First-principles data

## TaGe (P6₃/mmc, hexagonal), at 4 GPa, starting from the NiAs-type structure
GGA-PBE results
volume: 16.8 Å³ per atom

## Ta₂Si₃C₅ (R3m, rhombohedral)
GGA-PBEsol results
volume: 12.1 Å³ per atom

## TiTaGe₂Si₂ (C2, monoclinic)
vdW-DF-cx results
volume: 15.2 Å³ per atom

## MnS₂ (Pa-3, cubic), -1.5% uniaxial deformation along [111]
GGA-PBEsol results
volume: 13.3 Å³ per atom